Calculations on the reaction O-H* + SiH(NMe2)3 → O-SiH(NMe2)2* + HNMe2 (first ligand exchange) on hydroxylated bixbyite In2O3(111), with 3.4 bridging OH per nm² (1.78 nm² cell) with HSE06-D3(BJ)//r2SCAN+rVV10 (remark: not checked against measurements) yield a pre-reaction adsorption energy, negative when bound of -1.21 eV, a reaction energy from separated reactants to separated products of -1.63 eV, a reaction energy at the most stable site found, from separated reactants to separated products of -1.76 eV, a ΔE_rxn from the separated reactants to the adsorbed products, prior to desorption of -2.13 eV and an energy of desorption of the gaseous product of 0.49 eV.
With one-shot HSE06 on r2SCAN+rVV10 orbitals and geometries, we obtain for a slab model of the monoclinic Hf0.5Zr0.5O2 (100) surface (P21/c, free-standing, 6 cation layers) (cations ordered in alternating Hf and Zr planes, 2 NH3 per surface, in-plane cell area 27 Å²) (remark: not checked against measurements; the lowest empty level may be a vacuum state; sensitive to the arrangement of H; the k-mesh can miss a band edge) an EA (average of both surfaces) of 0.56 eV and a computed band gap (counting any surface states) of 4.69 eV.
With optB88-vdW//r2SCAN+rVV10, we obtain for MoO2Cl2 adsorbed on a full inhibitor layer of aniline (bound by aniline → C6H6N* + ½ H2; 2.0 per nm²) on pristine Co(0001) (A = 1.47 nm² per cell) (remark: not checked against measurements; the inhibitors move aside, over an unknown barrier) an E_ads of the molecule (negative = bound) of -1.36 eV.
Calculations on gaseous ReO2F3 (name: trifluorodioxorhenium) with ωB97M-V//ωB97X-D3(BJ) yield an E(cation//cation) − E(cation//neutral) of -0.72 eV and an energy change of the anion on relaxation from the neutral geometry of -0.54 eV.